DFT results

[r²SCAN+rVV10] Bi2ScGaO6 (Pm): magnetic moment = 0.00 μB per atom
[r²SCAN+U] CeF₄K (No. 141) (remark: the magnetic order is undecided): magnetic moment = 0.17 μB per atom
[r²SCAN] V3Os (Fm-3m): magnetic moment = 0.00 μB per atom
[r²SCAN+rVV10] GeTa₂Te₄ (No. 10): magnetic moment = 0.00 μB per atom
[r²SCAN] CdRbTbTe₃ (No. 63) (remark: 4f moments left out): magnetic moment = 0.00 μB per atom
[r²SCANh] ferroelectric sodium nitrite: magnetic moment = 0.00 μB per atom
[PBE] Be₂H₂Tb (No. 164) (remark: 4f moments left out): magnetic moment = 0.00 μB per atom
[r²SCAN] Mn₃S₂Se (No. 71): magnetic moment = 0.00 μB per atom
[r²SCAN+U] Cl₅I₂MoZr (No. 7): magnetic moment = 0.00 μB per atom
[r²SCAN+rVV10] CuMg2BSe4 (Pc): magnetic moment = 0.00 μB per atom
[r²SCAN+rVV10] Li₂Pt(OH)₆ (lithium hexahydroxoplatinate(IV)) (No. 147): magnetic moment = 0.00 μB per atom
[r²SCAN+rVV10] CsBaInThTe5 (Cmc21): magnetic moment = 0.00 μB per atom